{"compound": "Ni", "system": "substitutional Pd atom", "method": "DFT-PBEsol", "local moment of the impurity atom [μB]": 0.2, "defect-induced magnetic moment change ΔM [μB]": -0.4}